We ran r²SCAN on Mo at the Σ11 (113)[1-10] symmetric tilt grain boundary in fcc Cu (one solute atom per 0.85 nm²) (remark: this method missed its lab check) and found that its E_seg,min (from a bulk Cu substitutional site, negative if bound) is -0.19 eV.
When interstitial Sn in a-SiN:H with 20 at.% H (net charge +4, Fermi energy at midgap, cell average over ground-state sites) is calculated with PBEsol on r2SCAN geometries (remark: not checked against measurements; the glass is a bond-switching model; the guest binds to a flaw of the glass in some cells), the dissolution energy relative to bulk Sn is 7.17 eV and the solution energy relative to a free tin atom is 3.60 eV.
When rock-salt niobium(IV) carbide (geometry optimized at the r²SCAN level) is calculated with HSE06 + Boltzmann transport with a constant mean free path (remark: not checked against measurements), the transverse orbital magnetoresistance Δρ/ρ at Bλ = 100 T nm (averaged over three axes) is 0.25 %, the transverse orbital magnetoresistance Δρ/ρ at Bλ = 1000 T nm (averaged over three axes) is 11 %, the orbital Δρ/ρ (B ∥ I, three-axis average, Bℓ = 100 T nm) is 0.091 % and the orbital Δρ/ρ (B ∥ I, three-axis average, Bℓ = 1000 T nm) is 2.9 %.
We ran PBEsol ΔSCF on r2SCAN+rVV10 geometries on a Si atom (in Cl2HSi; bonded to H and 2 Cl, and to O of the surface) of reacted SiHCl3 (split into Cl2HSi (on O and Zr) and Cl (on Zr)) on ZrO2(-111) (monoclinic, clean surface) (0.75 nm⁻² coverage) (remark: its lab check passed, but had no case like this; other products may be lower) and found that its BE(Si 2p3/2) relative to E_vac of the surface prior to adsorption (single-line experimental calibration) is 108.00 eV.
We ran rev-vdW-DF2 on surface-bound TiCl3 on silicon-terminated C54-TiSi2(111) and found that its ΔZPE of adsorption is 0.02 eV, its net charge of the adsorbed species by Bader analysis is -0.07 e, its ΔΦ (after minus before adsorption) at one adsorbate per 1.36 nm² is 0.47 eV and its highest harmonic vibrational frequency of the adsorbate is 431 cm^-1.
When cyclo[CCCHCHCH]* -> CCHCHCHC* on Al/Sc-terminated Al3Sc(111) is calculated with optB88-vdW//rev-vdW-DF2 (remark: the same calculation in rev-vdW-DF2 missed its lab check), the forward barrier Ea,fwd, referenced to the adsorbed reactant is 1.13 eV.
When the reaction O-H* + HfCl4 → O-HfCl3* + HCl at a full inhibitor layer of butanoic acid (bound by nPrCOOH + OH* → C4H7O2* + H2O; 3.4 per nm²), less one molecule per cell, on amorphous SiO2 with 4.1 OH/nm² (lateral cell area 1.45 nm², under 10 Pa of gas) is calculated with transition-state theory on ωB97M-V//r2SCAN+rVV10 (remark: not checked against measurements; an unconfirmed saddle; one patch of a glass that a learned potential made; the separated products may be too high; the slab has a lower form; with estimated vibrations), the log10 of the site-normalized net reaction rate in s⁻¹ at 150 °C, with competing channels neglected is 1.1, the log10 of the site-normalized net reaction rate in s⁻¹ at 250 °C, with competing channels neglected is 3.7 and the log10 of the site-normalized net reaction rate in s⁻¹ at 350 °C, with competing channels neglected is 4.1.
When the B–W pair (neutral atoms, isolated) (lowest state identified, spin-unrestricted SCF) is calculated with scalar-relativistic r2SCAN, the number of unpaired electrons (nα − nβ) at r = 0.15 Å is 1, the number of unpaired electrons (nα − nβ) at r = 0.2 Å is 1, the number of unpaired electrons (nα − nβ) at r = 0.25 Å is 1, the number of unpaired electrons (nα − nβ) at r = 0.3 Å is 1, the number of unpaired electrons (nα − nβ) at r = 0.35 Å is 1 and the number of unpaired electrons (nα − nβ) at r = 0.4 Å is 1.
We ran RPBE//rev-vdW-DF2 on AlHCp adsorbed on Al/Ir-terminated IrAl(110) (remark: the same calculation in rev-vdW-DF2 missed its lab check) and found that its E_form (ref. Al(s), CH4(g), H2(g)) is 5.10 eV.
We ran ωB97M(2)//PBE0-D3(BJ) on the gas-phase reaction AlCl2(NEt2) → AlHCl2 + EtN=CHMe (remark: not checked against measurements) and found that its 298 K reaction enthalpy is 162.3 kJ/mol.
When the V–La pair (neutral atoms, isolated) (lowest state identified, spin-unrestricted SCF) is calculated with scalar-relativistic CCSD(T) (remark: unlike r2SCAN's), the number of unpaired electrons (nα − nβ) at r = 1.3 Å is 2.
When an F atom (in C4F5; bonded to C; one of 4 alike) of reacted hexafluorobutadiene (split into C4F5 (on Ti) and F (on Ti)) on pristine TiN (100) facet (0.86 nm⁻² coverage) is calculated with PBEsol ΔSCF on r2SCAN+rVV10 geometries (remark: its lab check passed, but had no case like this; other products may be lower; the hole is probably overscreened in this small cell; a charge-transfer final state, so the main line may lie higher), the fluorine 1s electron binding energy below the Fermi level after calibration against a single experimental peak is 688.52 eV.
When C2H5_ads → CH3CH_ads + H_ads on aluminum-terminated RuAl(100) is calculated with rev-vdW-DF2, the TS C···H distance (bond cleavage) is 1.53 Å, the modulus of the imaginary harmonic frequency of the transition structure on a rigid slab is 1272 cm^-1, the q_Bader(ads) at the TS is -1.24 e and the zero-point vibrational energy correction to the forward reaction barrier is -0.19 eV.
When the gas-phase reaction HfCl3(NC4H8) → HfCl3 + NC4H8 (NC4H8: pyrrolidino) is calculated with ωB97M(2)//PBE0-D3(BJ) (remark: not checked against measurements), the BDE_298 is 406.0 kJ/mol.
When an O atom (bonded to 3 In; 2.48 Å from the defect) at interstitial H (charge +1; as a hydroxyl; nearest metals Zn at 2.4 Å, In at 2.6 Å, Zn at 2.6 Å, Zn at 2.8 Å and In at 2.9 Å) in low-density amorphous InGaZnO4 (5.24 g/cm³) is calculated with HSE06 on r2SCAN geometries (remark: such values missed their lab check; a learned potential made the glass), the ¹⁷O quadrupole coupling constant (C_Q) is 5.28 MHz.
When Rh_Ir at the 60° 1/2⟨110⟩ dislocation in iridium in Fm-3m, No. 225 (b = 1/2⟨110⟩, line direction ⟨110⟩, slip plane (111), defect spacing of 8.1 Å along the line) is calculated with PBEsol, the Rh nearest-neighbour distance in bulk is 2.71 Å and the Löwdin charge of Rh in the bulk is 0.14 e.
When an In atom (neighbours O at 2.08, 2.15, 2.18, 2.22, 2.29 and 2.34 Å; nearest metal In at 3.23 Å; 3.3 Å from the defect) at an O vacancy (charge +2; the missing O was bonded to 3 In and 1 Zn; nearest metals Zn at 1.9 Å, In at 2.1 Å, In at 2.4 Å, In at 2.9 Å and In at 3.3 Å) in amorphous InZnO_x (In/Zn = 2/1) is calculated with r2SCAN ΔSCF (remark: not checked against measurements; a learned potential made the glass; includes a lasting rearrangement of the glass; without the cell's charged background, about 0.2 eV higher per unit of positive charge), the In 3d XPS binding energy shift vs. the mean over In atoms in the defect-free film is 0.40 eV.
When an O vacancy with 2 La in place of 2 Hf beside it near the interface of amorphous HfO2 on amorphous InGaZn4O7 (0.2 Å into the amorphous HfO2 from interface 1) is calculated with HSE06 (remark: one site in one model; this method missed its lab check), the (+2/0) charge transition level above the a-InGaZn4O7 VBM is 1.69 eV.
When an isolated pair of neutral Hf and Au atoms (lowest electronic state found, spin-unrestricted) is calculated with scalar-relativistic CCSD(T) (remark: unlike r2SCAN's), the number of unpaired electrons (nα − nβ) at r = 0.45 Å is 1.
When V_N near the SiO2/Si3N4 interface (interface 1, depth 1.1 Å into a-SiO2, first shell of 3 Si, Fermi energy at the a-Si3N4 VBM, molecular N2 as reference) is calculated with r²SCAN (remark: one site in one model; probably a metastable form; not checked against measurements), the formation energy of the 0 charge state is 4.21 eV.
When Nb at the Bi position in ferroelectric SBT is calculated with DD-RSH-CAM, the closest niobium–oxygen distance, charge state +2 is 1.77 Å, the off-centre displacement of the Nb atom at charge +2 is 0.48 Å, the closest niobium–oxygen distance, charge state +1 is 1.89 Å and the off-centre displacement of the Nb atom at charge +1 is 0.28 Å.
When Si3H8(ads) → SiH3SiHSiH3(ads) + H(ads) on NiSi(010) (Ni/Si termination, b < a < c) is calculated with rev-vdW-DF2 (remark: this method missed its lab check; an adsorbate has partly split; further bonds break past the saddle), the forward barrier Ea,fwd, referenced to the adsorbed reactant is 0.19 eV.
When (Al, Li) co-doped anatase TiO2 (2 Al_Ti + 2 Li_i in 8 f.u.) (energetically most favorable arrangement found, stress-free cell (P-4m2), referred to ideal anatase axes with a ≤ b, mechanically clamped single-domain response at 0 K) is calculated with r2SCAN+rVV10 with PBEsol's Born charges and ε∞ (remark: this method missed its lab check), the mean static dielectric constant ε0 is 64.7, the static dielectric constant along a is 84.5, the static permittivity in the b direction is 84.5 and the c-axis static dielectric constant is 25.0.
When the MoSi2(10-11) surface reaction CH3C(CH3)NH* → CH3C(CH3)N* + H* (hexagonal crystal structure, Si-terminated slab) is calculated with RPBE//rev-vdW-DF2 (remark: not checked against measurements), the ΔrE for separately adsorbed species is -0.32 eV.